r2SCAN+rVV10 predicts that the reaction O-[C3H9Si]* + WF6 → O-WF5* + [C3H9Si]F at a full inhibitor layer of (dimethylamino)trimethylsilane (bound by SiMe3(NMe2) + H* → SiC3H9* + C2H7N; 2.8 per nm²) on amorphous SiO2 with 4.1 OH per nm² (1.45 nm² cell) (remark: one patch of a glass that a learned potential made; the slab has a lower form) has a length of the reacting Si–F bond in the transition-state structure of 1.92 angstrom, a length of the reacting W–O bond in the transition-state structure of 2.03 angstrom, a length of the reacting Si–O bond in the transition-state structure of 2.30 angstrom and a length of the reacting W–F bond in the transition-state structure of 2.02 angstrom.

scalar-relativistic r2SCAN predicts that an isolated pair of neutral Na and Lu atoms (lowest electronic state found, spin-unrestricted) has a N_α − N_β at R = 0.25 Å of 0.00, a N_α − N_β at R = 0.3 Å of 0.00, a N_α − N_β at R = 0.35 Å of 0.00, a N_α − N_β at R = 0.4 Å of 0.00, a N_α − N_β at R = 0.45 Å of 0.00 and a N_α − N_β at R = 0.5 Å of 0.00.

B2GP-PLYP-D3(BJ)//ωB97X-D3(BJ) predicts that the gas-phase dissociative electron attachment e⁻ + SiMe2Br2 → SiMeBr2 + CH3⁻ (remark: not checked against measurements) has a thermodynamic threshold energy at 0 K of 3.85 eV.

DFT (PBEsol) gives the Σ15 (5-12)[11-2] symmetric tilt grain boundary in fcc Al (remark: the same calculation in r2SCAN missed its lab check) a GB energy of 0.528 J m-2.

r2SCAN meta-GGA gives an O atom (bonded to 2 In and 2 Zn; 2.80 Å from the defect) at an O vacancy holding two H (charge 0; as two H on metals; the missing O was bonded to 2 In and 1 Zn; nearest metals In at 2.0 Å, In at 2.1 Å, Zn at 2.2 Å, Ga at 2.9 Å and Zn at 3.3 Å) in a-InGaZnO4 (cooling rate 3 K/ps) (remark: not checked against measurements; a learned potential made the glass; with the core hole its sign may differ) a ΔE_B(O 1s, initial state) with respect to the pristine-film O average of 0.42 eV and an initial-state ΔBE(O 1s) vs. the same atom without the defect of 0.07 eV.

PBE0-D3(BJ)//ωB97X-D3(BJ) gives the gas-phase dissociative ionization e⁻ + BH2(NHMe) → BH2⁺ + NHMe + 2 e⁻ (remark: not checked against measurements) a thermodynamic threshold energy at 0 K of 14.17 eV.

r2SCAN meta-GGA gives an O atom (bonded to 1 In and 3 Zn; 3.08 Å from the defect) at an O vacancy holding one H (charge +1; as H on metal; the missing O was bonded to 1 Ga and 3 Zn; nearest metals Zn at 1.7 Å, Zn at 1.9 Å, Zn at 2.2 Å, Ga at 2.9 Å and Zn at 2.9 Å) in amorphous phase of In-Ga-Zn-O with 1:3:6 cation stoichiometry (remark: not checked against measurements; a learned potential made the glass; without the cell's charged background, about 0.2 eV higher per unit of positive charge; with the core hole its sign may differ) a ΔE_B(O 1s, initial state) with respect to the pristine-film O average of -0.60 eV and an initial-state ΔBE(O 1s) vs. the same atom without the defect of 0.07 eV.

a collision-limit estimate on ωB97M-V//PBE0-D3(BJ) with Lindemann falloff gives the gas-phase reaction Al(CH3CH(CH2)CH3)3 → Al(CH3CH(CH2)CH3)2(CH3CHCH2) + CH3 (remark: not checked against measurements) a log10 of an upper bound on the rate constant in s⁻¹ at 300 °C, in 100 Pa of N2 of -9.7.

PBE0-D3(BJ)/SMD//B3LYP-D4 gives HF + Y(OH)2(OHf(OH)3)(H2O) → HfF(OH)3 + Y(OH)3(H2O) in aqueous solution (undissociated molecules at 1 mol/L in pure water, no explicit solvent) (remark: checked against only a few measurements; the continuum hydrates HF too weakly) a Δ_rG(25 °C) of -38.6 kJ mol⁻¹.

rev-vdW-DF2//r2SCAN+rVV10 predicts that the reaction GeH4 → GeH3* + H* (dissociative adsorption) on bare Mo(110) (1.12 nm² cell) (remark: not checked against measurements; other bonds change too) has an energy of the product relative to the separated reactants of -4.10 eV.

ωB97M-V/SMD//B3LYP-D4 with no outer waters gives [NbO(C3H2O4)(OH)2(H2O)]- in aqueous media (distorted octahedral, singlet, ligand bound by 2 carboxyl O; ligand, in any protonation state: malonate) a Wiberg bond order, Nb–carboxyl O (minimum) of 0.45, a Nb–O(ligand carboxyl) Wiberg bond order (max.) of 0.46, a WBI for the terminal Nb–oxo bond of 1.84, a lowest Nb–hydroxide bond order (Wiberg) of 0.81, a maximum Nb–OH Wiberg bond index of 0.82 and a Nb–OH2 Wiberg bond index of 0.16.

harmonic transition-state theory on optB88-vdW//rev-vdW-DF2 predicts that the reaction Nb(CH3)* + H* → Nb* + CH4* on Si-terminated NbSi2(10-12) (remark: the same calculation in rev-vdW-DF2 missed its lab check on barriers; the surface itself rearranges; the saddle is only one stage's, and another may be higher; DFT didn't follow the whole path) has a lg(k_f/s⁻¹) at 200 °C, site-normalised, unit coverages of 3.4, a lg(k_f/s⁻¹) at 300 °C, site-normalised, unit coverages of 5.0, a lg(k_f/s⁻¹) at 400 °C, site-normalised, unit coverages of 6.1 and a log10 k_b (s⁻¹ per site, unit coverages) at 300 °C of 6.8.

PBE0-D3(BJ)//ωB97X-D3(BJ) predicts that the gas-phase dissociative ionization e⁻ + Ru(acac)(CO) → Ru(acac)⁺ + CO + 2 e⁻ (acac: acetylacetonato) (remark: not checked against measurements) has a thermodynamic threshold energy at 0 K of 9.07 eV.

r2SCAN with semicore states gives a Zn atom (bonded to 4 O at 1.98 to 2.12 Å) in amorphous phase of In-Ga-Zn-O with 1:3:2 cation stoichiometry (defect-free, quenched sample 2) (remark: such values missed their lab check; a learned potential made the glass) a QCC C_Q for Zn-67 of -21.7 MHz.

PBEsol ΔSCF on r2SCAN geometries predicts that an indium vacancy defect neighboring a tungsten-for-indium substitution in cubic indium(III) oxide (charge 0, on the In site with 6 O at 2.18 Å and the In site with 6 O at 2.13 to 2.23 Å, atom: In with 6 O at 2.09 to 2.45 Å, 3.4 Å from the defect) (remark: such values missed their lab check, which had only other elements) has an In 3d BE shift referenced to the same crystallographic site in the pristine host of 0.31 eV and an In 3d XPS chemical shift vs. the mean of all indium sites in the defect-free crystal of 0.32 eV.

r2SCAN meta-GGA predicts that near-interface O vacancy in SiO2/Si(110) (4.7 Å into the amorphous SiO2 from interface 2, at a site bonded to 2 Si) (remark: one site in one model; a metastable level in HSE06; the same calculation in HSE06 missed its lab check) has a (+2/+1) charge transition level above the Si VBM of 0.21 eV.

LAK on r2SCAN geometries predicts that the 18 Ga atoms in amorphous ternary oxide containing indium and gallium in a mole ratio of 3 to 1 (defect-free, quenched sample 2) (remark: such values missed their lab check; a learned potential made the glass) has an absolute gallium-71 quadrupolar coupling C_Q averaged over all gallium atoms of 15.5 MHz, a mean absolute ⁷¹Ga quadrupolar coupling constant C_Q over the 12 sites coordinated by 4 O atoms of 16.5 MHz and a mean absolute ⁷¹Ga quadrupolar coupling constant C_Q over the 6 sites coordinated by 5 O atoms of 13.7 MHz.

harmonic transition-state theory on RPBE//rev-vdW-DF2 gives bond cleavage in Mo(NH3)Br* yielding Mo(NH3)* and Br* on the Mo/N-terminated (001) facet of β-phase Mo2N a log10 k_f(200 °C) in s⁻¹ of 10.9, a log10 k_f(300 °C) in s⁻¹ of 11.2, a log10 k_f(400 °C) in s⁻¹ of 11.4 and a log10 k_b (s⁻¹ per site, unit coverages) at 300 °C of 12.0.

HSE06 on r2SCAN+rVV10 geometries predicts that a 5-layer stack of WS2 in AbA BcB CaC BcB CaC stacking (sites lettered from the bottom, anions in capitals) (remark: not checked against measurements) has a mean on-site electrostatic potential of layer 2 with respect to that of layer 1 (layers labeled from the bottom) of -41.7 mV, a mean on-site electrostatic potential of layer 3 with respect to that of layer 2 (layers labeled from the bottom) of -48.8 mV, a mean on-site electrostatic potential of layer 4 with respect to that of layer 3 (layers labeled from the bottom) of 48.5 mV and a mean on-site electrostatic potential of layer 5 with respect to that of layer 4 (layers labeled from the bottom) of -54.3 mV.

r2SCAN+rVV10//rev-vdW-DF2 predicts that chlorine abstraction from CpTiCl3* by AlCl2* to yield CpTiCl2* and AlCl3* on the Al-terminated (110) surface of γ-TiAl (remark: this method puts whole depositions too far uphill; the energy of spin polarization is rev-vdW-DF2's; the slab's lower magnetic state isn't used) has a reaction energy at infinite separation of the adsorbed species of -1.12 eV.

DFT (PBEsol) gives the band of the N-C stretch of CH3 bonded to N (mixed with the rock of CH3 bonded to C; the lower in wavenumber of 2 such; 2 modes per cell) at the reacting site after the step Hf(NEtMe)4 → Hf(NEtMe)3* + NEtMe* on bare Si(100), with buckled dimers (p(2×2)) (1.2 nm² cell) (remark: not checked against measurements; the product may have lower forms) an infrared intensity I_⊥ (per cell, field perpendicular to the surface plane) of 8.0 km/mol.

optB88-vdW//rev-vdW-DF2 gives the reaction Al(N(CH3)2)Br* → Al(N(CH3)2)* + Br* on Al-terminated Al3Ta(110) (remark: the same calculation in rev-vdW-DF2 missed its lab check; the top lies below the separated reactants or products) a forward barrier E_a,fwd, referenced to the adsorbed reactant of 0.64 eV.

r2SCAN+rVV10 gives HfCl4 adsorbed on GaN(0001), with three Cl for every four top Ga atoms (coverage 0.95 per nm², intact) (remark: the slab has an unscreened polarization field; a bond of the surface opens) a sum of the net atomic Bader charges over the adsorbate of 0.08 e and a VL shift upon adsorption of 0.86 eV.

PBEsol on HSE06 geometries predicts that a tin-for-hafnium substitution in monoclinic hafnia (charge +1, spin 1/2, about C1 symmetry, nucleus: O with 1 Sn at 2.16 Å and 2 Hf at 2.17 to 2.24 Å, with the most spin) has a ¹⁷O A_iso of -16.6 MHz, a ¹⁷O dipolar hyperfine coupling T (A∥ = a_iso + 2T) of -61.9 MHz, an e²qQ/h for ¹⁷O of -4.90 MHz and a Voronoi spin population of the atom of 0.423 electrons.